Simulation summary

Crystal	System	Method	Remark	Harmonic wavenumber (intensity-weighted mean) [cm-1]
α-cristobalite SiO2(101) with 4.9 single silanols per nm²	band of the symmetric C-H stretch of CH3 bonded to Si (3 modes per cell) at the reacting site before the step O-SiMe3* + GaMe3 → O-GaMe2* + SiMe4 (earlier: SiMe3(NMe2) binds at O-H and loses NMe2 as HNMe2), 1.6 nm² cell	GGA-PBEsol	such values missed their lab check in r2SCAN+rVV10	2945